First-principles data

Within r²SCAN-D4//PBE0-D3(BJ), gaseous FeBr (remark: a ground state's spin is unsure) is found to have an energy of the sextet relative to the quartet of -7.4 kJ/mol.
SiBr₄ adsorbate on a clean NiSi(010) substrate, space group Pnma (No. 62, standard setting), b shortest (coverage 0.89 per nm², intact) was studied in r²SCAN+rVV10 (remark: not checked against measurements; the thin slab distorts; the surface is metastable, as it has a lower form; at best metastable, as a reacted form is lower in r2SCAN+rVV10), where its E_ad (negative values indicate attraction to the surface) equals -0.81 eV.
Within DFT (LDA), polar orthorhombic (Pca21) HfO2 with Dy on 6.25% of the cation sites and compensating vacancies on 1.56% of the O sites (stress-free, one quasi-random Hf30Dy2O63 cell, uniform polarization reversal through the tetragonal structure) (remark: the same calculation in r2SCAN+rVV10 missed its lab check; the tetragonal structure is distorted; real films switch at far lower fields) is found to have a forward intrinsic coercive field (maximum-slope estimate from the switching path) of 16.7 MV/cm and an ideal coercive field from the steepest point of the switching energy profile, backward of 12.0 MV/cm.
Within transition-state theory on r²SCAN+rVV10, the reaction MoF6 → MoF5* + F* at a full inhibitor layer of ethanol (bound by EtOH + OH* → C2H5O* + H2O; 3.4 per nm²), less one molecule per cell, on a-SiO₂ (4.1 OH/nm²) (1.45 nm² cell, gas at 10 Pa) (remark: not checked against measurements; one patch of a glass that a learned potential made; the slab has a lower form; with estimated vibrations) is found to have a log10 of the prefactor of the reaction from the adsorbed state in s⁻¹ at 400 °C of 10.6 and a log10 of the rate constant from the adsorbed state in s⁻¹ at 400 °C of 4.9.
An O atom (neighbours Ga at 1.83 Å (which has 4 O), Zn at 1.92 Å (4 O), Zn at 1.98 Å (4 O)) in amorphous indium gallium zinc oxide with an atomic ratio of In:Ga:Zn = 1:1:4 (defect-free, quenched sample 2, 1 eV broadening, energy scale calibrated to ZnO's measured peak) was studied in r²SCAN with a full core hole (remark: such values missed their lab check; a learned potential made the glass), where its O K-edge absorption onset at a cross section of 0.25 Mb equals 532.29 eV, its centroid energy of the O K-edge absorption spectrum between 528 and 548 eV equals 538.46 eV, its X-ray absorption peak energy E_p (O K edge, 1st of 2 peaks) equals 534.5 eV and its energy of the 2nd of 2 maxima in the oxygen K-edge X-ray absorption spectrum equals 537.0 eV.
gaseous Se(OEt)2 (name: diethoxoselenium) was studied in binary-encounter-Bethe (BEB) theory on Hartree-Fock orbitals with an ωB97M-V threshold (remark: not checked against measurements), where its σ_ion (total, electron impact, 70 eV) equals 17.0 Å², its σ_ion (total, electron impact, 100 eV) equals 16.8 Å², its σ_ion (total, electron impact, 200 eV) equals 13.6 Å², its σ_ion (total, electron impact, 500 eV) equals 8.05 Å² and its σ_ion (total, electron impact, 1000 eV) equals 4.90 Å².
the gas-phase dissociative ionization e⁻ + FeCp(NH2) → FeCp + NH2⁺ + 2 e⁻ was studied in ωB97M-V//ωB97X-D3(BJ) (remark: not checked against measurements; a ground state's spin is unsure), where its thermodynamic energy threshold E_thr at 0 K equals 14.88 eV.
the H-elimination step cyclo[CH₂CH₂CH₂CHCH]* → cyclo[CH₂CH₂CHCHCH]* + H* on a CoAl(110) slab with Al/Co termination was studied in r²SCAN+rVV10//rev-vdW-DF2 (remark: the same calculation in rev-vdW-DF2 missed its lab check; the slab's lower magnetic state isn't used), where its E_a from the adsorbed reactant equals 0.50 eV and its TS energy vs. gas-phase reactant equals -1.15 eV.
Within DFT (r2SCAN), a freestanding NW (wire axis ∥ [110], D = 1.09 nm) of Ta (tantalum metal) [Im-3m, no. 229] (24 atoms per repeat) (remark: magnetic here, unlike the bulk, perhaps spuriously) is found to have an average bond length change upon relaxation from the ideal cut of -2.8 % and a greatest width of the nanowire between atomic centres of 9.6 Å.
Within PBE0-D3(BJ)//ωB97X-D3(BJ), the gas-phase dissociative electron attachment e⁻ + Ir(EtCp)(C2H4)2 → Ir(EtCp)(C2H4)⁻ + C2H4 (remark: not checked against measurements) is found to have a thermodynamic energy threshold E_thr at 0 K of 1.38 eV.
Within r²SCAN with semicore states, an In atom (bonded to 5 O at 2.07 to 2.17 Å) in amorphous indium zinc oxide with an atomic In:Zn ratio of 1:3 (defect-free, quenched sample 2) (remark: such values missed their lab check, which had only other elements; a learned potential made the glass) is found to have a ¹¹⁵In quadrupolar coupling constant C_Q of -161 MHz.
the reaction Ru(Me-amd)2(CO)2* + O* → Ru(Me-amd)2(CO)* + CO2* on Ru(0001) (Me-amd: N,N'-dimethylacetamidinate) was studied in RPBE//rev-vdW-DF2 (remark: this method puts whole depositions too far uphill), where its ΔE of reaction with adsorbates at infinite separation equals 0.59 eV.